Computed values

Q: What does HSE06 hybrid DFT give for LiSiB (Pnma)?
A: The computed band gap Eg is 0.3 eV.

Task: estimate the DFT (PBE) result for BiTaSe3 (Pma2).
Answer: mean atomic volume 25 A^3/atom

Task: estimate the r2SCAN meta-GGA result for BeTiN2 (P3m1).
Answer: E_f -1.4 eV atom⁻¹

Task: estimate the r2SCAN+U result for V2OF3 (P21).
Answer: volumetric mass density 4.16 g/cc

Q: What does r2SCAN meta-GGA give for Gd2Pt15Cd3 (R-3m)?
A: The largest atomic magnetic moment is 7.00 Bohr magnetons, the magnetisation μ0M is 0.00 T, the magnitude of the spin polarization at the Fermi level is 0.0 % and the energy of the lowest non-ferromagnetic order relative to the ferromagnetic state is -1 meV per magnetic atom.

Q: What does DFT (PBE) give for Th3Pd3Bi4 (I-43d)?
A: The E_f is -0.8 eV atom⁻¹.

Q: What does r2SCAN+rVV10 give for NaBaAu3Sb2 (R-3m)?
A: The modulus of elasticity in shear is 14 GPa and the Young's modulus E is 37 GPa.

Q: What does DFT (PBEsol) give for LiCuO2 (R-3m)?
A: The total magnetic moment per atom is 0.0 Bohr magnetons per atom.